First-principles data

Within PBE, tetragonal In2Te5 [I4/m] is found to have a formation energy of -0.23 eV/atom. Measurements on In2Te5 (phase not stated) find a formation enthalpy of -191.7 kJ/mol.
rhombohedral ScGaO3 [R3c] was studied in PBE, where its formation energy equals -2.64 eV/atom.
TiWRuCo [P4mm] was studied in PBE, where its formation energy equals -0.18 eV/atom.
Within PBEsol, orthorhombic Ti2PbCaO6 [Pmm2] is found to have a formation energy of -2.77 eV/atom.
Within PET-OMAD-S (machine-learned potential), orthorhombic MoW2 [Fmmm] is found to have a formation energy of 0.00 eV/atom.
Within WC, monoclinic Ge2Sb2S5 [Cm] is found to have a formation energy of -0.28 eV/atom.
monoclinic AgAuSb3 [C2] was studied in PBEsol, where its formation energy equals 0.07 eV/atom.
Within PBE, Al2B2N3As [Pmm2] (remark: doubtful: it includes the strain energy of another functional's geometry) is found to have a formation energy of 0.04 eV/atom.
orthorhombic CoRu5NbTa [Pmm2] was studied in PBE, where its formation energy equals -0.16 eV/atom.
Within SevenNet-0 (machine-learned potential), Cd2HfTiO6 [I4/m] is found to have a formation energy of -2.34 eV/atom.
Within PBE, orthorhombic ordered PbSe0.5Te0.5 [Pmc2_1] (remark: doubtful: it includes the strain energy of another functional's geometry) is found to have a formation energy of -0.41 eV/atom.
hexagonal CrRuCN [P6_3mc] was studied in LAK (remark: doubtful: it includes the strain energy of another functional's geometry), where its formation energy equals 0.33 eV/atom.
monoclinic TiWTe4 [Cm] was studied in r2SCAN (remark: doubtful: it includes the strain energy of another functional's geometry), where its formation energy equals -0.33 eV/atom.
Within r2SCAN, orthorhombic ordered In0.6Al0.4Sb [Imm2] is found to have a formation energy of -0.25 eV/atom.
Within LDA, tetragonal Mo2SrBaO6 [P4/mmm] (remark: doubtful: it includes the strain energy of another functional's geometry) is found to have a formation energy of -2.83 eV/atom.
Within PBE, hexagonal Ge5Si [P-62m] is found to have a formation energy of 0.03 eV/atom.
CoNi2Pd [P3m1] was studied in r2SCAN (remark: doubtful: it includes the strain energy of another functional's geometry), where its formation energy equals 0.09 eV/atom.
IrPtSi2 [Pmn21] was studied in PBE, where its formation energy equals -0.73 eV/atom.
Within MACE-MPA-0 (machine-learned potential), monoclinic CSi11 [Cm] is found to have a formation energy of 0.14 eV/atom.
Lu4HfO4Se4 [C2/m] was studied in PBEsol (remark: doubtful: it includes the strain energy of another functional's geometry), where its formation energy equals -2.80 eV/atom.
Within PBEsol, cubic TaCaO3 [Pm-3m] is found to have a formation energy of -2.88 eV/atom.
Within r2SCAN, monoclinic ordered W0.5Mo0.5O3 [P2_1] is found to have a formation energy of -2.21 eV/atom.
tetragonal ordered InP0.6As0.4 [I-4m2] was studied in PET-MAD-S 1.6 (machine-learned potential), where its formation energy equals -0.37 eV/atom.
Within PBEsol, trigonal ordered Zr1.5Ti1.5C2 [P3m1] is found to have a formation energy of -0.72 eV/atom.